Simulation summary

ScLiO2 in R-3m; PET-OMat-S (machine-learned potential); volume: 12.8 Å³ per atom
Au2SbAsS4 in P1, -3% (010) biaxial strain; r²SCAN; unit cell dimension a: 5.500 angstrom; b-axis length: 6.529 angstrom; lattice constant c: 6.302 angstrom; theoretical density: 5.849 g/cc; mean nearest-neighbour (NN) spacing: 2.306 angstrom; minimum first-shell coordination distance d_min of S: 2.274 angstrom
TiSi2-type RuAl2, uniaxial strain ε = +1.5% along [010]; rev-vdW-DF2; volume: 14.2 Å³ per atom
Si-III, -2% (001) biaxial strain; GAM; strain-induced change in total energy: 10.31 meV per atom; direction-averaged in-plane stress σ_ip (positive for tension): -4.413 GPa
TiNbPtAl3 in Amm2; GGA-PBEsol; enthalpy of formation: -0.64 eV/atom
In2Al5As4Bi3 in R3m; r²SCAN; unit cell dimension a: 4.297 angstrom; lattice constant c: 74.18 angstrom; theoretical density: 5.422 g/cc; mean nearest-neighbour (NN) spacing: 2.566 angstrom; minimum first-shell coordination distance d_min of Al: 2.462 angstrom; maximum distance from Al to its first-shell neighbors: 2.731 angstrom
Y2Ga in I4/mcm; MACE-MPA-0 (machine-learned potential); elastic stiffness constant C44: 38.53 GPa; Poisson's ratio (Hill): 0.247
Ta4Si3GeS4 in I-42m; rVV10; lowest ω_opt(Γ) (< 0 if imaginary): 70.87 1/cm
CsRbCa2Sb2 in P4mm; GGA-PBEsol; elastic stiffness constant C33: 29.02 GPa; elastic stiffness constant C44: 5.81 GPa; Poisson's ratio (Hill): 0.287; polycrystalline longitudinal sound velocity: 2.917 km/s; polycrystalline shear wave velocity: 1.594 km/s; elastic Debye temperature θ_D: 153.6 K
IrCu in P4mm; r2SCAN+SOC; average DOS within approximately ±0.2 eV of the Fermi level: 0.876 states/eV per atom
PbCd2SeTe2 in Cm, -1.5% uniaxial strain along [010]; r²SCAN; lowest ω_opt(Γ) (< 0 if imaginary): 21.76 1/cm; average high-frequency dielectric constant: 7.478; long-wavelength refractive index n_∞ averaged over polarisation directions: 2.735
Sn3Si3N8 in R-3m; HISS+SOC; bulk modulus K: 272 GPa